Computed values

| formula | space group | case | functional | remark | result |
|---|---|---|---|---|---|
| rearranged form of bare β-Si3N4(0001), after adsorbing 4.0 H per nm² | - | reaction 1/2 H2(g) → H(surface), 1.50 nm² cell | rev-vdW-DF2//r2SCAN+rVV10 | not checked against measurements; its edge-sharing tetrahedra may be unusually reactive | integral reaction energy at this coverage, averaged from zero coverage -1.33 eV; mean ΔE_rxn from 2.7 nm⁻² up to this coverage -1.33 eV |
| beta-Ga2O3 | C2/m | Li on Ga's site next to Si on Ga's site, charge +1, spin 1, on the Ga site with 4 O at a mean 1.84 Å and the Ga site with 4 O at a mean 1.84 Å, about C1 symmetry, nucleus: Ga with 6 O at 1.93 to 2.07 Å, 2.03 Å from the atom with the most spin | HSE | the isotropic part lacks core polarization | Fermi contact term for ⁶⁹Ga -31.4 MHz; dipolar hyperfine coupling T(⁶⁹Ga) (A∥ = A_iso + 2T) -0.41 MHz |
| hexagonal germanium(IV) oxide | - | (F_O–Si_Ge) defect complex, charge +1, C1 symmetry, local vibrational mode: the 6th highest of 9, in a phonon gap | r²SCAN | its lab check passed, but had no case like this | harmonic wavenumber ν̃ 412 cm-1; harmonic wavenumber for ²⁸Si → ³⁰Si isotopic substitution at the Si atom of the defect 411 cm-1 |
| diamond cubic elemental silicon | No. 227 | (C_Si–Cl_i) defect complex, net spin moment: 0 μB for charge +1, 1 μB for charge 0 | HSE | - | configuration-coordinate difference ΔQ between the q = +1 and q = 0 equilibrium geometries 1.62 amu^½ Å; peak atomic displacement for the +1/0 charge-state pair 0.21 Å |